Calculated properties

a single Fe adatom on Pt(100) | transition-state theory on RPBE with r²SCAN+rVV10's prefactor (remark: the same calculation in r2SCAN+rVV10 missed its lab check on barriers; the prefactor is assumed, and may be tenfold off) | site-exchange rate per path with a top-layer atom, 25 °C 22000 s⁻¹ | site-exchange rate per path with a top-layer atom, 100 °C 1e+06 s⁻¹ | site-exchange rate per path with a top-layer atom, 250 °C 8.1e+07 s⁻¹ | site-exchange rate per path with a top-layer atom, 400 °C 9.2e+08 s⁻¹
individual Rh atom on the (100) surface of Ag | transition-state theory on PBEsol with r²SCAN+rVV10's prefactor (remark: the same calculation in r2SCAN+rVV10 missed its lab check on barriers; the prefactor is assumed, and may be tenfold off) | site-exchange rate per path with a top-layer atom, 25 °C 1900 s⁻¹ | site-exchange rate per path with a top-layer atom, 100 °C 140000 s⁻¹ | site-exchange rate per path with a top-layer atom, 250 °C 1.8e+07 s⁻¹ | site-exchange rate per path with a top-layer atom, 400 °C 2.6e+08 s⁻¹
single adatom of Mo on Al(111) with one quarter of its top-layer sites taken by Si | transition-state theory on r²SCAN+rVV10 (remark: not checked against measurements; the adatom is metastable, as it's lower once it enters or rearranges the surface; the added element's arrangement is assumed; the prefactor is assumed, and may be tenfold off) | site-exchange rate per path with a top-layer atom, 25 °C 1.4e+10 s⁻¹ | site-exchange rate per path with a top-layer atom, 100 °C 5.3e+10 s⁻¹ | site-exchange rate per path with a top-layer atom, 250 °C 2.4e+11 s⁻¹
a single Si adatom on Mo(100) | transition-state theory on PBEsol (remark: the same calculation in r2SCAN+rVV10 missed its lab check on barriers; the prefactor is assumed, and may be tenfold off) | site-exchange rate per path with a top-layer atom, 25 °C 7.9e-20 s⁻¹ | site-exchange rate per path with a top-layer atom, 100 °C 2.1e-13 s⁻¹ | site-exchange rate per path with a top-layer atom, 250 °C 4.6e-06 s⁻¹ | site-exchange rate per path with a top-layer atom, 400 °C 0.053 s⁻¹
a single Sn adatom on Rh(110) | transition-state theory on PBEsol (remark: the same calculation in r2SCAN+rVV10 missed its lab check on barriers; the prefactor is assumed, and may be tenfold off) | site-exchange rate per path with a top-layer atom, 25 °C 0.00019 s⁻¹ | site-exchange rate per path with a top-layer atom, 100 °C 0.30 s⁻¹ | site-exchange rate per path with a top-layer atom, 250 °C 1400 s⁻¹ | site-exchange rate per path with a top-layer atom, 400 °C 140000 s⁻¹
a single Si adatom on Mg(0001) | transition-state theory on RPBE with r²SCAN+rVV10's prefactor (remark: the same calculation in r2SCAN+rVV10 missed its lab check on barriers; the prefactor is assumed, and may be tenfold off) | site-exchange rate per path with a top-layer atom, 25 °C 2.8e+08 s⁻¹ | site-exchange rate per path with a top-layer atom, 100 °C 2e+09 s⁻¹ | site-exchange rate per path with a top-layer atom, 250 °C 1.9e+10 s⁻¹ | site-exchange rate per path with a top-layer atom, 400 °C 6.7e+10 s⁻¹